Calculated properties

[MEAM (force field)] tetragonal PtV (space group #123): relative energy vs. the Pmma polymorph = -5.06 meV per atom